{"formula": "Ca2MnNi3Ge4", "sg": "No. 115", "xc": "r2SCAN+SOC", "orbital moment μ_L of Mn for spins parallel to the c axis [μB]": 0.012, "Mn orbital moment for magnetization along the a axis [μB]": 0.014}
{"formula": "MgMnIr4Ga2", "sg": "No. 123", "xc": "r2SCAN+SOC", "Ir orbital moment for magnetization along the a axis [μB]": 0.003}
{"formula": "TiCrAs2", "sg": "No. 164", "xc": "r2SCAN+SOC", "Cr orbital moment for magnetization along the a axis [μB]": -0.007, "m_L(Cr) with the spin axis along [−0.14 −0.27 1] [μB]": -0.009}
{"formula": "CoRh2Pt6", "sg": "No. 69", "xc": "r2SCAN+SOC", "orbital moment μ_L of Co for spins parallel to the c axis [μB]": 0.072, "orbital moment μ_L of Rh for spins parallel to the c axis [μB]": 0.057, "Co orbital magnetic moment (spin quantization axis along b) [μB]": 0.041, "Rh orbital magnetic moment (spin quantization axis along b) [μB]": 0.033}
{"formula": "Ag2Cr2GeS6", "sg": "No. 12", "xc": "r2SCAN+SOC", "m_L(Cr) with the spin axis along [1 0 −0.13] [μB]": -0.017, "Cr orbital magnetic moment (spin quantization axis along b) [μB]": -0.019}
{"formula": "CoIrSi", "sg": "No. 62", "xc": "r2SCAN+SOC", "orbital moment μ_L of Co for spins parallel to the c axis [μB]": 0.033, "orbital moment μ_L of Ir for spins parallel to the c axis [μB]": 0.003, "Co orbital magnetic moment (spin quantization axis along b) [μB]": 0.051}
{"formula": "CrF2", "sg": "No. 14", "xc": "r2SCAN+SOC", "m_L(Cr) with the spin axis along [1 0 0.38] [μB]": -0.027}
{"formula": "La3MnInS7", "sg": "No. 173", "xc": "r2SCAN+SOC", "orbital moment μ_L of Mn for spins parallel to the c axis [μB]": 0.007, "Mn orbital moment for magnetization along the a axis [μB]": 0.007}
{"formula": "MnCo2GaN", "sg": "No. 123", "xc": "r2SCAN+SOC", "orbital moment μ_L of Mn for spins parallel to the c axis [μB]": 0.022, "orbital moment μ_L of Co for spins parallel to the c axis [μB]": 0.016, "orbital moment μ_L of Ga for spins parallel to the c axis [μB]": -0.002, "Mn orbital moment for magnetization along the a axis [μB]": 0.010}
{"formula": "TlAgMnCl4", "sg": "No. 11", "xc": "r2SCAN+SOC", "Mn orbital moment for magnetization along the a axis [μB]": 0.005, "Mn orbital magnetic moment (spin quantization axis along b) [μB]": 0.006}
{"formula": "Ba3RhO5", "sg": "No. 127", "xc": "r2SCAN+SOC", "orbital moment μ_L of Rh for spins parallel to the c axis [μB]": 0.093, "Rh orbital moment for magnetization along the a axis [μB]": 0.049}
{"formula": "Y2ZrCo2", "sg": "No. 127", "xc": "r2SCAN+SOC", "orbital moment μ_L of Zr for spins parallel to the c axis [μB]": -0.020, "Zr orbital moment for magnetization along the a axis [μB]": -0.017}